Computed values

Crystal; Symmetry; Case; Method; Remark; Result; experiment
NaLi2BiBr6; R3; neutral Br vacancy (site 2 of 2), 40-atom cell; B1WC; -; "theoretical gap between filled and empty levels 1.865 eV; net spin moment of the cell 1 μB; largest spin moment on one atom 0.412 μB"; -
Ta3NbN4O4; Cm; -; LDA; -; theoretical band gap 1.93 eV; -
AsLaS; Pnma, no. 62; -; PBEsol; -; volume 23.0 Å³ per atom; -
C3Si2Ta; P3m1, no. 156; (11-20) slab, film thickness 8.5 Å; r²SCAN; -; "mean distance to the nearest neighbour 1.798 Å; distance between the film's outermost nuclei 7.358 Å; shortest distance between two atoms 1.391 Å"; -
Br2Ti; C2/m, no. 12; neutral native titanium interstitial, simulation box of 36 atoms; LDA; doubtful: the moment doesn't fit the electron count, so bands are partly filled on this k-mesh; theoretical gap between filled and empty levels 0.000 eV; -
Zr3FeAl3Si2; P-62m; Hf substituting for Zr, 11.1% Hf; PBEsol; -; density of states within about 0.4 eV of the Fermi level 0.647 states/eV per atom; -
GeYZn; P63/mmc, no. 194; indium replacing zinc, 6.25% In substitution; r²SCAN; -; density of states within about 0.4 eV of the Fermi level 0.249 states/eV per atom; -
Hf2Ni9Pd; P4/mmm, no. 123; neutral vacant nickel site (site 4 of 4), simulation box of 48 atoms; r²SCAN; -; "mean outward shift of the defect site's first shell of neighbours -0.012 Å; largest shift of a host atom 0.172 Å"; -
Ag3Pd5; Cmmm, no. 65; -; HSE06; -; volume 15.9 Å³ per atom; -
NTi2; P-3m1, no. 164; carbon replacing nitrogen, site fraction 1/9; PBEsol; -; substitution energy 2.20 eV; -
Ag4SrZn; P3m1, no. 156; calcium replacing strontium, site fraction 1/9; MS0; doubtful: it includes the strain energy of another functional's geometry; substitution energy 0.08 eV; -
AlGd3MgS7; P63, no. 173; -; BEEF-vdW; -; largest spin moment on one atom 6.746 μB; -
AgTe6Ti3; R-3, no. 148; -; r²SCAN; -; density of states within about 0.2 eV of the Fermi level 0.542 states/eV per atom; -
IrRu7Si8; Fmmm, no. 69; neutral vacant silicon site (next to 2 Ir and 6 Ru), simulation box of 32 atoms; r²SCAN; -; "mean outward shift of the defect site's first shell of neighbours 0.038 Å; largest shift of a host atom 0.101 Å"; -
AlB2CoMn; Amm2, no. 38; (010) slab, film thickness 10.1 Å; r²SCAN; -; surface energy 3.14 J/m²; -
Ag2CdGeSeTe3; Cm, no. 8; (010) slab, film thickness 8.8 Å; PBEsol; -; electron affinity 4.41 eV; -
La2PtSi2; C2/m, no. 12; neutral vacant platinum site, 30-atom supercell, referenced to the pure elements; r2SCAN+SOC; doubtful: it includes the strain energy of another functional's geometry; defect formation energy 2.95 eV; -
In3Na; Pm-3m, no. 221; -; LDA; doubtful; density of states within about 0.4 eV of the Fermi level 0.399 states/eV per atom; -
Ca2InPd; P4/mmm, no. 123; (110) slab, film thickness 7.4 Å; r²SCAN; -; "mean distance to the nearest neighbour 3.068 Å; distance between the film's outermost nuclei 5.219 Å; shortest distance between two atoms 2.863 Å"; -
GeIn2P4Sn; Fmm2, no. 42; neutral vacant phosphorus site (site 1 of 2), 32-atom supercell, referenced to the pure elements; r2SCAN+D3(BJ)-ATM; doubtful; defect formation energy 0.43 eV; -
HfIrCoAl; F-43m; neutral Ir vacancy, 32-atom cell, from the pure elements; MACE-MPA-0 (machine-learned potential); -; defect formation energy 2.03 eV; -
CaCu4P2; P42/mnm, no. 136; (001) slab, film thickness 3.7 Å; r²SCAN; -; theoretical smallest direct gap 0.690 eV; -
CuNiAl12; R-3; -; PBEsol; -; volume 15.1 Å³ per atom; -
Hf3Rh2Co; P4/mmm; -; HSE06; doubtful: a missing or small moment may come from starting with too little spin, or none; density of states within about 0.4 eV of the Fermi level 0.732 states/eV per atom; -
Nb3Pt8Ta; Immm, no. 71; -; PBEsol; -; "transverse speed of sound in a polycrystal 1.998 km/s; elastic Debye temperature 266.9 K"; -
GeMgP2; I-42d, no. 122; -; revPBE0; -; "theoretical widest gap near the Fermi level 2.824 eV; theoretical gap between filled and empty levels 2.824 eV"; GeMgP2 (sphalerite, F-43m): band gap = 2.0 eV
Fe5MnNiPt; Amm2, no. 38; -; PBEsol; -; net moment 2.19 μB per atom; -
SrMgBiI; R-3m; sheet, 2 layers; HSE06+D3; -; electron affinity 3.42 eV; -
Y8Ge5Te; I-4; neutral Y-on-Ge antisite (site 1 of 2), 28-atom cell; r²SCAN; -; density of states within about 0.4 eV of the Fermi level 0.750 states/eV per atom; -
CMoW; P-3m1, no. 164; neutral vacant carbon site, simulation box of 24 atoms; r²SCAN; -; "mean outward shift of the defect site's first shell of neighbours -0.089 Å; largest shift of a host atom 0.099 Å"; -
MgRuGa; I4mm; -; PET-MAD-S 1.6 (machine-learned potential); -; bulk modulus 82 GPa; -
CdGe2Mn2Re; Cccm, no. 66; -; PBEsol; -; bulk modulus 130 GPa; -